| crystal | space group | case | functional | remark | magnetic moment [Bohr magnetons per atom] |
|---|---|---|---|---|---|
| As1 Ba2 O6 V1 | P4/mmm, no. 123 | lattice parameters set to Ba2SbVO6 values | r2SCAN | - | 0.05 |
| Fe4 Ge1 Hg1 Mn2 | R-3m, no. 166 | - | r2SCAN | not the ground state | 1.98 |
| L12 PdCo3 | - | - | r2SCAN | - | 1.52 |
| Cu3 Mg1 O4 | P-43m, no. 215 | - | PBEsol | - | 0.00 |
| S1 Se1 V1 | P-3m1, no. 164 | lattice parameters set to TiSSe values | vdW-DF-cx | - | 0.24 |
| Ba3 Tl2 V3 | P6_3/mmc, no. 194 | - | PBE | - | 0.00 |
| Ag2 Fe1 Ga1 Te4 | I-4, no. 82 | lattice parameters set to Ag2GaAlTe4 values | LDA | - | 0.44 |
| CoPtFe | P3m1 | - | WC | - | 1.53 |
| Ni1 O3 P1 | - | ultrathin sheet, lattice parameters set to TiPO3 values | r2SCAN | - | 0.40 |
| Co1 Cu2 Ni2 | I4/mmm, no. 139 | - | PBE | - | 0.53 |
| Ni5 Pt1 | Pmmm, no. 47 | uniaxial strain ∥ [001]: -2% | PBE | - | 0.60 |
| AgNi2SbO4 | P4/nmm | - | r2SCAN | - | 0.38 |